Calculated properties

crystal	case	theory	remark	result
BC adsorbed on Si-terminated NbSi2(10-12)	-	optB88-vdW//rev-vdW-DF2	the same calculation in rev-vdW-DF2 missed its lab check	formation energy taking BH3(g), CH4(g) and H2(g) as reference states 0.31 eV
Ni(Me-amd) adsorbed on Ni(111)	Me-amd: N,N'-dimethylacetamidinate	optB88-vdW//rev-vdW-DF2	the same calculation in rev-vdW-DF2 missed its lab check	energy of formation from Ni(s), CH4(g), NH3(g) and H2(g) 3.94 eV
Ir(CH3C(O)CHC(CH2)O) adsorbed on Si-terminated IrSi(011) (axes b < a < c)	-	rev-vdW-DF2	this method missed its lab check	energy of formation from Ir(s), CH4(g), H2O(g) and H2(g) 4.86 eV
CH3C(CH)CH2 adsorbed on N-terminated ε-TaN(10-11)	-	r²SCAN+rVV10//rev-vdW-DF2	the same calculation in rev-vdW-DF2 missed its lab check	formation energy relative to CH4(g) and H2(g) 2.10 eV